paraguanajuatite (bismuth selenide), Sb_Se, Wyckoff position 6c, coordinated by 3 Bi at an average distance of 2.85 Å by r²SCAN+rVV10 → closest antimony–selenium distance, charge state +5 2.57 angstrom, off-center distance of the Sb dopant, charge state +5 1.46 angstrom, closest antimony–bismuth distance, charge state -1 2.97 angstrom, off-center distance of the Sb dopant, charge state -1 0.39 angstrom